Simulation summary

Calculations on Zr4GeTe5 in C2/m with r2SCAN+rVV10 yield a Fermi-level DOS including spin-orbit effects of 0.41 per eV per atom.

With r²SCAN, we obtain for tetragonal La₂Sc₂Ga₂O in No. 139 a resistivity–mean free path product along the worst axis of 62.3 ×10⁻¹⁶ Ω m².

Calculations on Sc2ZrFe in Imm2 with r²SCAN yield a plasma frequency ωp of 3.23 eV, a root-mean-square Fermi velocity of 2.89 ×10⁵ m/s, a ρλ of 14.3 ×10⁻¹⁶ Ω m², a minimum unscreened plasma frequency of 2.05 eV, a maximum plasma energy ħω_p of 3.78 eV and a ρλ product along the best axis of 10.0 ×10⁻¹⁶ Ω m².

With r2SCAN+rVV10, we obtain for NaAcSe2 in R-3m a formation energy from the elements of -2.00 eV per atom.